Simulation summary

compound	space group	case	method	remark	result
CdSnTe$_{3}$	R3m	neutral Te self-interstitial, 35-atom cell, μ$_{i}$ = μ$_{i}$(pure element)	PBE	doubtful	ΔE$_{f}$ 0.67 eV
C$_{2}$NbV	R-3m	neutral Nb vacancy, 28-atom cell, μ$_{i}$ = μ$_{i}$(pure element)	PBE	-	ΔE$_{f}$ 4.35 eV
beta-B$_{2}$Mo(11-20) slab	R-3m	9.1 Å thick layer	PET-OMat-S (machine-learned potential)	-	E$_{surf}$ 3.03 J/m2
HfN$_{2}$Ti	P4/mmm	-	PBEsol	-	atomic volume 10.5 Å3/atom